Computed values

MgCdZn4O6 (space group P3m1) by evGW@r²SCAN => calculated band-gap energy 2.16 eV
Ru4AgRh3Co6 (space group Pm) by DFT (PBEsol) => average of the 12 shortest interatomic distances from the Ag site 2.680 Å
Fe2Co2In (space group R-3m) by HSE06 hybrid DFT (remark: doubtful: it includes the strain energy of another functional's geometry) => formation energy -0.07 eV atom⁻¹
Tl2HCl (space group P4/mmm) by DFT (PBEsol) => frequency of the lowest Γ-point optical mode (negative values denote imaginary frequencies) -461.5 cm-1